Computed values

When RhSrBaGe (#160) is calculated with r2SCAN+rVV10, the vertical distance between the top and bottom atoms of a layer is 3.95 angstrom, the monolayer strain on release from the crystal is 2.0 %, the basal spacing of the crystal is 8.54 angstrom and the shortest distance between atoms in adjacent layers is 4.98 angstrom.
When Bi4PtIr (#10) is calculated with r2SCAN+rVV10, the vertical distance between the top and bottom atoms of a layer is 2.77 angstrom, the basal spacing of the crystal is 5.78 angstrom and the shortest distance between atoms in adjacent layers is 3.48 angstrom.
We ran r2SCAN+rVV10 on Sc3C2 (#166) and found that its vertical distance between the top and bottom atoms of a layer is 4.90 angstrom, its monolayer strain on release from the crystal is 0.5 %, its basal spacing of the crystal is 8.55 angstrom and its shortest distance between atoms in adjacent layers is 4.08 angstrom.
When TlCl (thallium(I) chloride) (#63) is calculated with r2SCAN+rVV10, the vertical distance between the top and bottom atoms of a layer is 3.46 angstrom, the basal spacing of the crystal is 5.94 angstrom and the shortest distance between atoms in adjacent layers is 3.56 angstrom.
When HfSiTe4 (Cmc21) is calculated with r2SCAN+rVV10, the vertical distance between the top and bottom atoms of a layer is 7.34 angstrom, the basal spacing of the crystal is 8.03 angstrom and the shortest distance between atoms in adjacent layers is 3.64 angstrom.
When PdMgSrBa (#160) is calculated with r2SCAN+rVV10, the vertical distance between the top and bottom atoms of a layer is 4.37 angstrom, the monolayer strain on release from the crystal is -0.2 %, the basal spacing of the crystal is 8.28 angstrom and the shortest distance between atoms in adjacent layers is 4.69 angstrom.
We ran r2SCAN+rVV10 on C5H5N2NaO4 (#2) and found that its vertical distance between the top and bottom atoms of a layer is 10.19 angstrom, its basal spacing of the crystal is 9.47 angstrom and its shortest distance between atoms in adjacent layers is 1.92 angstrom.
When PdTa2Se4S2 (#12) is calculated with r2SCAN+rVV10, the vertical distance between the top and bottom atoms of a layer is 3.86 angstrom, the basal spacing of the crystal is 6.16 angstrom and the shortest distance between atoms in adjacent layers is 3.51 angstrom.